First-principles data

Crystal  Case  Theory  Remark  Result
pair of neutral Be and Os atoms in vacuum  most stable electronic state found  scalar-relativistic r2SCAN  -  energy of the highest occupied orbital at an internuclear distance of 0.15 Å -6.47 eV; energy of the highest occupied orbital at an internuclear distance of 0.2 Å -6.54 eV; energy of the highest occupied orbital at an internuclear distance of 0.25 Å -6.71 eV; energy of the highest occupied orbital at an internuclear distance of 0.3 Å -6.95 eV; energy of the highest occupied orbital at an internuclear distance of 0.35 Å -6.54 eV; energy of the highest occupied orbital at an internuclear distance of 0.4 Å -5.81 eV
H_i in a-Ga-Zn-O (Ga:Zn = 1:2)  simulation cell of 156 atoms, sample ID 3  HISS + transition-state theory with r2SCAN prefactors  a learned potential made the glass; the activation energy is too high, to judge by measurements  log₁₀(D / cm² s⁻¹) in charge state +1 at 100 °C -23.2; log₁₀(D / cm² s⁻¹) in charge state +1 at 200 °C -18.3; log₁₀(D / cm² s⁻¹) in charge state +1 at 300 °C -15.1; log₁₀(D / cm² s⁻¹) in charge state +1 at 400 °C -12.9
Cu at the Σ7 (321)[-111] symmetric tilt grain boundary in fcc Al  substituting for Al, 3.35 solute atoms per nm²  LAK + Landauer transport  the same calculation in r2SCAN missed its lab check on pure metals' clean boundaries; may not be converged  change in specific resistance relative to the clean grain boundary 0.049 fΩ m²; ASR (area-specific resistance) 0.438 fΩ m²; average electron reflection coefficient 37.5 %; area-normalized Landauer conductance 0.8561 ×10¹⁵ S/m²
AlN(0001) slab in which three of every four top aluminum atoms carry NH2 and the fourth carries NH3  reaction N-H* + Hf(MeCp)2Me(OMe) → N-Hf(MeCp)2(OMe)* + CH4 (Hf(MeCp)2Me(OMe) = methoxo(methyl)bis(methylcyclopentadienyl)hafnium), cell footprint 1.00 nm², gas pressure set to 10 Pa  transition-state theory on optB88-vdW//r2SCAN+rVV10  r2SCAN+rVV10 missed its lab check on sticking probabilities; an approximate top, which may be no true saddle; the polar slab has an unscreened field; the saddle may be that of another motion  Arrhenius activation energy of the reaction from the adsorbed state at 250 °C 2.06 eV; common logarithm of the forward reaction rate coefficient (per second, from the adsorbed state) at 250 °C -8.5; log kb (base 10, backward reaction, s⁻¹) at 250 °C -2.8; lg of the reactive collision probability at the surface at 250 °C -17.5
amorphous Ga-Zn oxide (Ga:Zn = 1:1)  Ga atom (bonded to 4 O; 3.58 Å from the defect) at interstitial H (charge -1; as H on metal; nearest metals Zn at 1.7 Å, Zn at 1.8 Å, Ga at 2.5 Å, Zn at 3.1 Å and Ga at 3.3 Å)  HSE06 on r2SCAN geometries  such values missed their lab check; a learned potential made the glass; usually not the lowest form at this charge  ⁷¹Ga quadrupole coupling C_Q (eQV_zz/h) 13.0 MHz
bare Mo(110) surface  ordered monolayer of the alkyne C10H18 (R-C≡CH → RCC* + ½ H2, R = octyl), molecules packed at 3.58 per nm², 1 to a cell  r2SCAN+rVV10 on rev-vdW-DF2 geometries  not checked against measurements  reaction energy per molecule relative to the uncoated surface and gas-phase molecules (negative = favorable) -4.36 eV; φ (uncoated substrate) 4.76 eV
clean Ru(0001) surface  C atom (bonded to 3 F and C) of intact adsorbed CF3COOH, 0.99 nm⁻² coverage  r2SCAN ΔSCF on r2SCAN+rVV10 geometries  not checked against measurements  C 1s XPS chemical shift vs. C bonded to 3 F and C in CF3COOH vapor with the adsorbate-free substrate's work function added -3.02 eV; ΔBE_initial(C 1s) vs C bonded to 3 F and C in gas-phase CF3COOH (adsorbate-free surface WF added) -0.54 eV; final-state effect on the carbon 1s core-level shift from carbon bonded to 3 F and another C in an isolated CF3COOH molecule after vacuum-level alignment with the adsorbate-free surface's work function -2.48 eV
low-density amorphous InGaZnO4 (4.75 g/cm³) with one O atom replaced by Cl  where the host O had bonds of 2.06 Å to Zn and 2.07 and 2.09 Å to In, Fermi level at the bottom of the conduction band, with respect to 1/2 Cl2 and 1/2 O2  DD-PBE0  a learned potential made the glass; not checked against measurements; one site in one model  formation energy in charge state +1 1.41 eV